DFT results

| compound | space group | system | measured | theory | remark | result |
|---|---|---|---|---|---|---|
| o-HfO$_{2}$ | No. 29 | Hf-site Ag (AgHf) | - | G0W0@r²SCAN + r²SCAN relaxation energies | less sure for a partly filled d or f shell; the carriers may be the host's own; a charge may not be stable; the host's gap may be too narrow; a doubtful quasiparticle; not converged with the cell's size; not checked against measurements | transition level above valence band (+1/0) 0.68 eV |
| monoclinic ZrO2 | P21/c | interstitial Pt | - | DD-RSH-CAM | a lower state may be missing; spin-orbit coupling matters here, and is left out; less sure for a partly filled d or f shell; this method missed its lab check | transition level above valence band (+2/0) 4.17 eV; transition level below conduction band (+2/0) 2.11 eV |
| interstitial Pd inside the layer in free-standing monolayer 2H-MoS2 | - | - | - | r²SCAN+rVV10 | the same atoms are lower as another defect; such values missed their lab check | transition level above valence band (0/-1) 1.64 eV; transition level below conduction band (0/-1) 0.13 eV; transition level relative to the vacuum level (0/-1) -4.52 eV |
| interstitial Ti inside the layer in free-standing monolayer 1T-PtSe2 | - | - | - | DFT-HSE06 | such values missed their lab check | transition level above valence band (0/-1) 1.81 eV; transition level below conduction band (0/-1) 0.17 eV; transition level relative to the vacuum level (0/-1) -4.32 eV |
| GaN | - | Ga-site Pd (PdGa), in its lowest form at each charge | - | DFT-HSE06 | not checked against measurements | transition level above valence band (0/-1) 2.07 eV; pressure coefficient of the transition level's height above the valence band (0/-1) 8 meV/GPa; pressure coefficient of the transition level's depth below the conduction band (0/-1) 30 meV/GPa |
| B$_{4}$C | No. 8 | C-site Cl (ClC), on the 2a site with 4 B neighbours at a mean 1.56 Å | - | DD-RSH-CAM | the carriers may be the host's own | transition level above valence band (0/-2) 3.15 eV; transition level below conduction band (0/-2) 0.87 eV |
| vanadium on Hf's site beside a vacancy of S in free-standing monolayer 1T-HfS2 | - | - | - | r²SCAN+rVV10 | such values missed their lab check | transition level above valence band (+2/+1) 0.18 eV; transition level below conduction band (+2/+1) 1.45 eV; transition level relative to the vacuum level (+2/+1) -6.53 eV; transition level above valence band (+1/0) 0.93 eV; transition level below conduction band (+1/0) 0.70 eV; transition level relative to the vacuum level (+1/0) -5.78 eV |
| zinc-blende SiGe | F-43m | Mn on Si's site, an ordered alloy, net spin 4 μB at charge -1 and 5 μB at charge -2 | - | DFT-r2SCAN | this method missed its lab check | transition level above valence band (-1/-2) 0.63 eV; transition level below conduction band (-1/-2) 0.14 eV |
| alpha-Al$_{2}$O$_{3}$ | - | Al-site Ta (TaAl) | - | DD-RSH-CAM | spin-orbit coupling matters here, and is left out; less sure for a partly filled d or f shell; the host's gap may be too wide | transition level above valence band (+2/+1) 5.55 eV; transition level below conduction band (+2/+1) 4.43 eV; transition level above valence band (+1/0) 6.67 eV; transition level below conduction band (+1/0) 3.31 eV; transition level above valence band (0/-1) 8.00 eV; transition level below conduction band (0/-1) 1.98 eV |
| diamond cubic Si | Fd-3m | C on Si's site next to interstitial H, net spin 1 μB at charge 0 and 0 μB at charge -1 | - | DFT-r2SCAN | one charge would lose its carrier to a band; this method missed its lab check | transition level above valence band (0/-1) 0.82 eV; transition level below conduction band (0/-1) -0.05 eV |
| α-AlF$_{3}$ | No. 167 | Al-site Fe (FeAl) | - | r²SCAN with HSE06 band edges | less sure for a partly filled d or f shell; the carriers may be the host's own; a charge may not be stable; the host's gap may be too narrow; this method missed its lab check | transition level above valence band (+2/+1) 0.72 eV; transition level below conduction band (+2/+1) 9.79 eV; transition level above valence band (+1/0) 1.59 eV; transition level below conduction band (+1/0) 8.92 eV |
| Ge | - | interstitial Li atom ($\mathrm{Li_{i}}$) | Ge (Fd-3m): defect level below the conduction band 0.0093 eV (for Li, donor, interstitial, dilute limit), defect level below the conduction band 0.0093 eV (for Li, donor, interstitial) | DD-RSH-CAM + a hydrogenic model with r²SCAN's band mass | an unsure finite-size correction; a lower state may be missing; spin-orbit coupling matters here, and is left out; too shallow, from the light mass at Γ; this method missed its lab check | transition level above valence band (+1/0) 0.71 eV; transition level below conduction band (+1/0) 0.00 eV |
| beta-Si$_{3}$N$_{4}$ | No. 176 | Si-site Pb (PbSi), net spin 1 μB at charge -1 and 0 μB at charge -2 | - | DFT-r2SCAN | one charge is never the lowest (negative U); it has rearranged away from the named sites; this method missed its lab check | transition level above valence band (-1/-2) 1.67 eV; transition level below conduction band (-1/-2) 3.32 eV |
| 4H-SiC | - | B–P defect pair (BC–PSi), in its lowest form at each charge | - | DD-r²SCAN | not checked against measurements | transition level above valence band (+1/0) 0.34 eV; pressure coefficient of the transition level's height above the valence band (+1/0) 1 meV/GPa; pressure coefficient of the transition level's depth below the conduction band (+1/0) 2 meV/GPa |
| Re on Mo's site in free-standing monolayer MoSSe (Janus 2H) | - | - | - | dielectric-dependent range-separated hybrid r²SCAN | such values missed their lab check | transition level above valence band (+1/0) 1.68 eV; transition level below conduction band (+1/0) 0.91 eV; transition level relative to the vacuum level (+1/0) -4.65 eV; transition level above valence band (0/-1) 2.48 eV; transition level below conduction band (0/-1) 0.12 eV; transition level relative to the vacuum level (0/-1) -3.86 eV |
| W–Se divacancy in freestanding monolayer 2H-WSe$_{2}$ | - | - | - | DFT-HSE06 | a charge is only barely stable; such values missed their lab check | transition level above valence band (+1/0) 0.02 eV; transition level below conduction band (+1/0) 2.06 eV; transition level relative to the vacuum level (+1/0) -5.46 eV; transition level above valence band (-1/-2) 2.02 eV; transition level below conduction band (-1/-2) 0.05 eV; transition level relative to the vacuum level (-1/-2) -3.45 eV |
| P on In's site in free-standing monolayer InSe | - | - | - | r²SCAN+rVV10+SOC | such values missed their lab check | transition level above valence band (+2/+1) 0.11 eV; transition level below conduction band (+2/+1) 1.93 eV; transition level relative to the vacuum level (+2/+1) -6.13 eV; transition level above valence band (+1/0) 0.40 eV; transition level below conduction band (+1/0) 1.65 eV; transition level relative to the vacuum level (+1/0) -5.84 eV |
| hexagonal BN | - | B-site C (CB) | - | G0W0@r²SCAN + r²SCAN+rVV10 relaxation energies | the host's gap may be too narrow; not converged with the cell's size; not checked against measurements | transition level above valence band (+1/0) 3.93 eV; transition level above valence band (0/-1) 5.99 eV |
| substrate-free 1L 2H-MoTe$_{2}$ with one K adatom | - | - | - | rev-vdW-DF2 | depends on the cell's size; a carrier spreads over the cell; such values missed their lab check | transition level above valence band (+1/0) 0.84 eV; transition level below conduction band (+1/0) 0.27 eV; transition level relative to the vacuum level (+1/0) -4.24 eV |
| ordered Hf$_{0.5}$Zr$_{0.5}$O$_{2}$ | No. 4 | O-site Si (SiO), an ordered alloy, on the 2a site with 2 Zr + 1 Hf + 1 O neighbours at a mean 2.21 Å | - | DD-RSH-CAM | - | transition level above valence band (0/-2) 5.29 eV; transition level below conduction band (0/-2) 1.45 eV |
| Zn_Sn defect in a free-standing 1T-SnS$_{2}$ monolayer | - | - | - | rev-vdW-DF2 | one charge is never the lowest in HSE06 (negative U); such values missed their lab check | transition level above valence band (0/-1) 1.41 eV; transition level below conduction band (0/-1) 0.07 eV; transition level relative to the vacuum level (0/-1) -5.53 eV; transition level above valence band (-1/-2) 1.56 eV; transition level below conduction band (-1/-2) -0.08 eV; transition level relative to the vacuum level (-1/-2) -5.39 eV |
| Si$_{2}$ON$_{2}$ | No. 36 | Si-site Ga (GaSi) | - | DFT-HSE06 | a lower state may be missing; a charge may not be stable; the host's gap may be too narrow; not checked against measurements | transition level above valence band (+1/0) 0.07 eV; transition level below conduction band (+1/0) 6.53 eV |
| Cl_Se point defect in unsupported puckered 2D SnSe | - | - | - | dielectric-dependent range-separated hybrid r²SCAN | depends on the cell's size; the same atoms are lower as another defect; one charge is never the lowest in HSE06 (negative U); such values missed their lab check | transition level above valence band (0/-1) 1.24 eV; transition level below conduction band (0/-1) 0.95 eV; transition level relative to the vacuum level (0/-1) -3.84 eV |
| trigonal LiNbO$_{3}$ | - | Li-site Ni (NiLi) | - | DD-RSH-CAM | less sure for a partly filled d or f shell; a charge may not be stable; this method missed its lab check | transition level above valence band (+1/0) 5.26 eV; transition level below conduction band (+1/0) 1.03 eV; transition level above valence band (0/-1) 5.45 eV; transition level below conduction band (0/-1) 0.84 eV |